A (110) slab of tetragonal LiAlO2 (I4_1/amd, no. 141) (9.6 Å film) was studied in LAK, where its electron affinity equals 1.7 eV.